DFT results

| Formula | System | Functional | Hirshfeld charge on each OH group [e] | Hirshfeld charge on the C atom [e] | Hirshfeld charge on the O atom that bears no H [e] |
|---|---|---|---|---|---|
| gaseous CO(OH)2 | name: carbonic acid | ωB97X-D3(BJ) | 0.04 | 0.25 | -0.32 |